Simulation summary

We ran r²SCAN+rVV10 on the (110) facet of orthorhombic Zr₂Ni₂In (Cmmm) (film thickness 11.3 Å) and found that its workfunction is 3.77 eV.
When the (110) facet of tetragonal MoIr (P4/mmm) (film thickness 5.8 Å) is calculated with r²SCAN, the workfunction is 4.67 eV.
We ran PBEsol on the Sb_Se defect (site 1 of 8) in a sheet of Hf₃Ti₂Se₈Te₂ (site fraction 1/16) (remark: doubtful) and found that its workfunction is 5.17 eV.
We ran AM05 on the (101) facet of tetragonal Ti₂TaMn₃ (P4/mmm) (film thickness 11.3 Å) (remark: doubtful) and found that its workfunction is 3.25 eV.
When the (0001) facet of trigonal Pt₂AgTe₃ (P3̄m1) (film thickness 10.3 Å) is calculated with r²SCAN+SOC, the workfunction is 4.69 eV.
When the (010) surface of HfNiGe (Pnma) (9.6 Å film) is calculated with HSE06, the workfunction is 4.37 eV.
We ran PBEsol on the (001) facet of orthorhombic ScGaAl (Pnma) (film thickness 7.9 Å) and found that its workfunction is 3.39 eV.
When the (100) facet of tetragonal ZrRhCuSi₂ (I4̄m2) (film thickness 7.5 Å) is calculated with r²SCAN, the workfunction is 4.45 eV.
We ran rMGGAC on the (110) facet of cubic MgLa₂Al (Fm3̄m) (film thickness 13.5 Å) and found that its workfunction is 3.34 eV.
When a (101)-cut slab of Sr₂Ag₂In (thickness ≈ 9 Å, indices referred to the ordered cell, Ba substituted for the outermost Sr) is calculated with HSE06, the workfunction is 2.36 eV.
We ran r²SCAN+SOC on the (010) facet of orthorhombic Pd₂Bi (Cmc2₁) (film thickness 18.2 Å) and found that its workfunction is 4.34 eV.
When a 2D sheet of hexagonal TeAsCl (P6₃mc) (number of layers: 5) is calculated with LDA (remark: doubtful), the workfunction is 7.19 eV.
When a (100)-cut slab of Ag₅Al₃ (~9 Å thick ({103} of the parent tetragonal lattice), outermost Ag replaced by Cu) is calculated with HSE12, the workfunction is 4.35 eV.
We ran HSE06 on the (110) facet of tetragonal TaMo (I4/mmm) (film thickness 11.2 Å) and found that its workfunction is 4.00 eV.
When the (100) facet of monoclinic Pd₈Cu₂In (C2/m) (film thickness 19.8 Å) is calculated with r²SCAN+SOC, the workfunction is 4.79 eV.
We ran HSE06 on the (101̄0) facet of trigonal CoPdSb₂ (P3̄m1) (film thickness 17.1 Å) and found that its workfunction is 4.72 eV.